First-principles data

rev-vdW-DF2 predicts that a neutral tungsten-site vacancy (V_W) in trigonal S3TaTeW [P3m1] (calculated in a cell of 24 atoms) has an average outward relaxation of the first-neighbor shell around the defect of -0.011 Å and a largest host-atom relaxation distance of 0.296 Å.
rev-vdW-DF2 predicts that a neutral selenium-on-tellurium antisite defect (Se_Te) (next to 3 Mo) in trigonal ordered W0.5Mo0.5SeTe [P3m1] (calculated in a cell of 24 atoms) has an average outward relaxation of the first-neighbor shell around the defect of -0.036 Å and a largest host-atom relaxation distance of 0.037 Å.